First-principles data

## MgGeTe2 (R-3m, No. 166)
r²SCAN+rVV10 results
ρ_calc: 5.52 g/cm³
decomposition energy ΔE_d (compound minus competing phases): 80 meV atom⁻¹
cohesive energy E_c: 3.19 eV atom⁻¹

## Sc4MgHfOs4 (P4/mmm, No. 123)
DFT-r2SCAN results
ρ_calc: 10.51 g/cm³
decomposition energy ΔE_d (compound minus competing phases): 13 meV atom⁻¹
cohesive energy E_c: 6.11 eV atom⁻¹
density of states at the Fermi energy: 0.59 per eV per atom

## CrTiO3 (R-3, No. 148)
DFT-r2SCAN results
ρ_calc: 4.88 g/cm³
cohesive energy E_c: 6.13 eV atom⁻¹

## Y2Cu3O6 (C2/m, No. 12)
r²SCAN+U results
ρ_calc: 5.69 g/cm³
decomposition energy ΔE_d (compound minus competing phases): 111 meV atom⁻¹

## MgCuSn (Pnma, No. 62)
r²SCAN+rVV10 results
ρ_calc: 5.94 g/cm³
decomposition energy ΔE_d (compound minus competing phases): 52 meV atom⁻¹
cohesive energy E_c: 3.26 eV atom⁻¹
density of states at the Fermi energy: 0.27 per eV per atom

## Si2OS3 (P-4n2, No. 118)
DFT-r2SCAN results
ρ_calc: 2.07 g/cm³
decomposition energy ΔE_d (compound minus competing phases): 39 meV atom⁻¹
cohesive energy E_c: 4.79 eV atom⁻¹

## CoMnSe2 (P-4m2)
DFT-r2SCAN results
ρ_calc: 4.91 g/cm³
decomposition energy ΔE_d (compound minus competing phases): 15 meV atom⁻¹

## HgGe5Si2SbAs (Imm2, No. 44)
HSEsol results
ρ_calc: 5.72 g/cm³
decomposition energy ΔE_d (compound minus competing phases): 83 meV atom⁻¹

## Sc2Zn2O (Fd-3m, No. 227)
r²SCAN+rVV10 results
ρ_calc: 4.23 g/cm³
decomposition energy ΔE_d (compound minus competing phases): 326 meV atom⁻¹
cohesive energy E_c: 4.18 eV atom⁻¹
density of states at the Fermi energy: 0.46 per eV per atom

## double perovskite Bi2NiMnO6 (P21/c, No. 14)
r²SCAN+U results
ρ_calc: 8.99 g/cm³
decomposition energy ΔE_d (compound minus competing phases): 19 meV atom⁻¹

## ZnIn2GeN4 (I-4, No. 82)
r²SCAN+rVV10 results
ρ_calc: 6.66 g/cm³
decomposition energy ΔE_d (compound minus competing phases): 33 meV atom⁻¹
cohesive energy E_c: 4.02 eV atom⁻¹

## TiTaPt4Zn2 (P4/mmm)
DFT-r2SCAN results
ρ_calc: 15.81 g/cm³
decomposition energy ΔE_d (compound minus competing phases): 59 meV atom⁻¹
cohesive energy E_c: 5.53 eV atom⁻¹
density of states at the Fermi energy: 0.54 per eV per atom

## SrMgPtO4 (Pnma, No. 62)
DFT-r2SCAN results
ρ_calc: 7.25 g/cm³
decomposition energy ΔE_d (compound minus competing phases): 87 meV atom⁻¹
cohesive energy E_c: 4.93 eV atom⁻¹

## TiNbS4 (P63/mmc, No. 194)
r²SCAN+rVV10 results
ρ_calc: 3.85 g/cm³
decomposition energy ΔE_d (compound minus competing phases): 2 meV atom⁻¹
cohesive energy E_c: 5.37 eV atom⁻¹
density of states at the Fermi energy: 0.10 per eV per atom

## In8Pb2Sn (R-3m)
DFT-r2SCAN results
ρ_calc: 7.98 g/cm³
cohesive energy E_c: 2.52 eV atom⁻¹
density of states at the Fermi energy: 0.466 per eV per atom

## RhH3 (R-3c)
DFT-r2SCAN results
ρ_calc: 6.44 g/cm³
decomposition energy ΔE_d (compound minus competing phases): 127 meV atom⁻¹
cohesive energy E_c: 3.01 eV atom⁻¹